An O atom (bonded to 3 Ru of the surface) of reacted N2O (split into N2 (on Ru) and O (on Ru)) on Ru(0001) (clean surface) (adsorbed at an areal density of 0.99/nm²) was studied in r²SCAN+rVV10 (remark: other products may be lower), where its closest O–Ru contact distance to the surface equals 1.98 Å, its length of the longest bond from oxygen to surface ruthenium equals 1.99 Å and its height relative to the topmost heavy atom of the surface before adsorption equals 1.2 Å.